When MnGaGe in P4/nmm, no. 129 (biaxial ε$_∥$ = -2%, (001) plane) is calculated with PBEsol+DMFT, the theoretical electronic band gap is 0.0 eV.